Simulation summary

PET-MAD-S 1.6 (machine-learned potential) predicts that Ru2Cu7Al3 [#156] has a shear modulus (VRH average) of 48.85 GPa, a modulus of elasticity (Hill average) of 132.6 GPa, an elastic stiffness c11 of 270.7 GPa, an elastic stiffness c12 of 112.5 GPa, an elastic stiffness c13 of 82.82 GPa and an elastic stiffness c33 of 294.7 GPa. MACE-MPA-0 (machine-learned potential) gives InGa6P7 [#146] a shear modulus (VRH average) of 40.83 GPa, a modulus of elasticity (Hill average) of 104.4 GPa, an elastic stiffness c11 of 137.5 GPa, an elastic stiffness c12 of 51.73 GPa, an elastic stiffness c13 of 46.11 GPa and an elastic stiffness c33 of 144.1 GPa. Stillinger-Weber (force field) predicts that CdHg4S2Se3 [#44] has a shear modulus (VRH average) of 23.13 GPa, a modulus of elasticity (Hill average) of 61.26 GPa, a ν (Hill average) of 0.324, a polycrystalline P-wave velocity of 3.435 km s⁻¹, a polycrystalline transverse sound velocity of 1.752 km s⁻¹ and an elastic Debye temperature θD of 195.3 K. PET-OMAD-S (machine-learned potential) gives RbK2Tl3I6 [#12] a shear modulus (VRH average) of 5.65 GPa, a modulus of elasticity (Hill average) of 14.97 GPa, a maximum phonon frequency at Γ (simulation cell) of 101.4 1/cm, a mixing enthalpy with respect to R-3m RbTlI2 and R-3m KTlI2 of 0.691 meV/atom, a ν (Hill average) of 0.326 and a polycrystalline P-wave velocity of 2.094 km s⁻¹. rev-vdW-DF2 gives In3GaTe2S2 [#6] a shear modulus (VRH average) of 12.49 GPa, a modulus of elasticity (Hill average) of 32.10 GPa, a maximum phonon frequency at Γ (simulation cell) of 259.3 1/cm, a mixing enthalpy with respect to R3m Ga2TeS and R3m In2TeS of 30.09 meV/atom and a ν (Hill average) of 0.285. PET-OMAD-S (machine-learned potential) predicts that V5Sn [#65] has a shear modulus (VRH average) of 71.38 GPa, a modulus of elasticity (Hill average) of 187.1 GPa, a ν (Hill average) of 0.310, a polycrystalline P-wave velocity of 5.960 km s⁻¹, a polycrystalline transverse sound velocity of 3.124 km s⁻¹ and an elastic Debye temperature θD of 430.3 K. GGA-PBEsol predicts that Ga5NPAs3 [#44] has a shear modulus (VRH average) of 48.38 GPa, a modulus of elasticity (Hill average) of 121.9 GPa, a ν (Hill average) of 0.259, an empirical Vickers hardness estimate of 7.306 GPa, a polycrystalline P-wave velocity of 5.312 km s⁻¹ and a polycrystalline transverse sound velocity of 3.028 km s⁻¹. EAM (force field) predicts that Ni2Cu2Al3 [#160] (remark: doubtful: it relaxed to a cell whose proportions differ from the given one's by over 8%) has a shear modulus (VRH average) of 28.14 GPa, a modulus of elasticity (Hill average) of 75.11 GPa, an elastic stiffness c11 of 111.1 GPa, an elastic stiffness c12 of 52.74 GPa, an elastic stiffness c13 of 51.82 GPa and an elastic stiffness c33 of 153.0 GPa. GGA-PBEsol predicts that AgGaSe2O8 [#12] has a shear modulus (VRH average) of 23.93 GPa, a modulus of elasticity (Hill average) of 60.96 GPa, a ν (Hill average) of 0.274, a polycrystalline P-wave velocity of 4.014 km s⁻¹, a polycrystalline transverse sound velocity of 2.240 km s⁻¹ and an elastic Debye temperature θD of 312.2 K. HSE06 hybrid DFT predicts that AgAlSiTeSe3 [#1] has a shear modulus (VRH average) of 18.80 GPa, a modulus of elasticity (Hill average) of 47.38 GPa, a mixing enthalpy with respect to I-4 AgAlSiTe4 and I-4 AgAlSiSe4 of 9.281 meV/atom, a ν (Hill average) of 0.260, a polycrystalline P-wave velocity of 3.504 km s⁻¹ and a polycrystalline transverse sound velocity of 1.995 km s⁻¹. PET-OMat-S (machine-learned potential) predicts that MgPbSnS3 [#156] has a shear modulus (VRH average) of 28.65 GPa, a modulus of elasticity (Hill average) of 73.77 GPa, an elastic stiffness c11 of 85.91 GPa, an elastic stiffness c12 of 36.41 GPa, an elastic stiffness c13 of 45.06 GPa and an elastic stiffness c33 of 99.24 GPa. PET-OMAD-S (machine-learned potential) gives Sr4RhAg [#15] a shear modulus (VRH average) of 10.30 GPa, a modulus of elasticity (Hill average) of 26.81 GPa, a ν (Hill average) of 0.302, a polycrystalline P-wave velocity of 2.810 km s⁻¹, a polycrystalline transverse sound velocity of 1.497 km s⁻¹ and an elastic Debye temperature θD of 154.0 K.